First-principles data

| Crystal | Symmetry | Case | Method | Mean phonon thermal conductivity κph at 300 K for isotopically pure material (Boltzmann transport, machine-learned force field) [W m⁻¹ K⁻¹] | Average phonon linewidth-to-frequency ratio at 300 K from the Boltzmann transport equation with a machine-learned interatomic potential [%] | Ratio of coherences' conductivity κC to total lattice thermal conductivity at 300 K (Boltzmann equation, machine-learned force field) [%] | τ_4ph⁻¹/τ_tot⁻¹ for heat-carrying phonons at T = 300 K (machine-learned potential, Boltzmann equation) [%] | Thermal-conductivity-weighted median phonon mean free path at 300 K from the BTE with a machine-learning interatomic potential [nm] |
|---|---|---|---|---|---|---|---|---|
| La2CuPaO6 | P6_3/mmc, No. 194 | temperature: 300 | Boltzmann equation in PET-MAD, on a structure that the potential relaxed and DFT didn't | 5.82 | 2.8 | 6 | 7 | 32.1 |